DFT results

orthorhombic V2O5 (space group Pmmn) was studied in r²SCAN+U+rVV10, where its modulus of elasticity in shear equals 40 GPa and its tensile modulus equals 102 GPa. Within DFT (r2SCAN), V8MoGe (space group P2/m) is found to have a modulus of elasticity in shear of 43 GPa and a tensile modulus of 121 GPa. Ta5Ga2P (space group I4/mcm) was studied in DFT (r2SCAN), where its modulus of elasticity in shear equals 96 GPa and its tensile modulus equals 249 GPa. Within DFT (r2SCAN), ZrNb3Cr2Mn6 (space group Cm) is found to have a modulus of elasticity in shear of 87 GPa and a tensile modulus of 205 GPa. CrRe2O2F7 (space group C2/c) was studied in r²SCAN+U, where its modulus of elasticity in shear equals 38 GPa and its tensile modulus equals 82 GPa. Sr2LaYFe2Al2O11 (space group P4/mmm) was studied in r²SCAN+U, where its modulus of elasticity in shear equals 93 GPa and its tensile modulus equals 235 GPa. Na4Sn2OsVO12 (space group P-1) was studied in DFT (r2SCAN), where its modulus of elasticity in shear equals 87 GPa and its tensile modulus equals 216 GPa. Within DFT (r2SCAN), Sm6Co2Ga (space group Immm) is found to have a modulus of elasticity in shear of 22 GPa and a tensile modulus of 59 GPa. MoF3 (space group R-3c) was studied in r²SCAN+U+rVV10, where its modulus of elasticity in shear equals 21 GPa and its tensile modulus equals 53 GPa. Within DFT (r2SCAN), orthorhombic Ti3Sn is found to have a modulus of elasticity in shear of 53 GPa and a tensile modulus of 137 GPa. Li2CuFeO4 (space group P2/c) was studied in r²SCAN+U, where its modulus of elasticity in shear equals 64 GPa and its tensile modulus equals 162 GPa. Within DFT (r2SCAN), Mn5Pd3 (space group Cmmm) is found to have a modulus of elasticity in shear of 65 GPa and a tensile modulus of 167 GPa.